r²SCAN molecular dynamics predicts that the recoil ejection of Hf from the surface of hydroxylated monoclinic HfO2(-111) with 2.3 terminal OH and 2.3 bridging OH per nm² (kick along the outward normal to the Hf atom, which has 6 Hf-O bonds to the surface and lies 2.28 Å below the highest atom, 1.31 nm² cell at 0 K, one trajectory after a recoil of 22.24 eV, the departing fragment being the kicked atoms with any ligands that hung on them, less any that have broken away) (remark: may be off, as the trajectory didn't conserve energy well) has a rise of the leaving fragment at t = 11.8 fs of 0.57 angstrom, a rise of the leaving fragment at t = 22.3 fs of 1.03 angstrom, a rise of the leaving fragment at t = 34.3 fs of 1.51 angstrom, a rise of the leaving fragment at t = 49.3 fs of 2.02 angstrom, a rise of the leaving fragment at t = 65.8 fs of 2.52 angstrom and a rise of the leaving fragment at t = 85.3 fs of 3.02 angstrom.